Simulation summary

## the second transition state in the aqueous cleavage of the Al-O bond of AlCl2(H2O)-OAl(OH)2(H2O) (a cluster model of Al2O3) by HF with H3O⁺, 3 further explicit waters, etchant at 1 mol/L, its parts already together, a path on which the metal first binds the new group; at this point: Al-O breaks
ωB97M-V/SMD//B3LYP-D4 results
Al–O(leaving group) Wiberg bond index: 0.08
central Al atomic charge (IAO): 1.26 e
IAO partial charge of the leaving oxygen atom: -0.91 e